First-principles data

Task: estimate the r2SCAN result for ordered AuSn₀.₅Ge₀.₅ [R3̄m].
Answer: states at Fermi level with spin-orbit coupling 0.44 per eV per atom

Q: What does r2SCAN give for Ir₄CoFe [Cmc2₁]?
A: The states at Fermi level with spin-orbit coupling is 0.98 per eV per atom and the cohesive energy with spin-orbit coupling is 5.81 eV/atom.

Task: estimate the r2SCAN+rVV10 result for TaCoTe₅ [Cmcm].
Answer: states at Fermi level with spin-orbit coupling 0.39 per eV per atom

Task: estimate the r2SCAN result for ZnCu₆Pt₅ [Immm].
Answer: states at Fermi level with spin-orbit coupling 0.41 per eV per atom and cohesive energy with spin-orbit coupling 4.42 eV/atom

Q: What does r2SCAN give for Pt4GaSi [P4/mmm]?
A: The states at Fermi level with spin-orbit coupling is 0.14 per eV per atom.

Q: What does r2SCAN+rVV10 give for YSnOS2 [P4/nmm]?
A: The states at Fermi level with spin-orbit coupling is 0.13 per eV per atom.

Task: estimate the r2SCAN+rVV10 result for GeIrTe₄ [C2/m].
Answer: states at Fermi level with spin-orbit coupling 0.40 per eV per atom

Q: What does r2SCAN give for Pt₂RhCo [P4/mmm]?
A: The states at Fermi level with spin-orbit coupling is 0.90 per eV per atom and the cohesive energy with spin-orbit coupling is 5.14 eV/atom.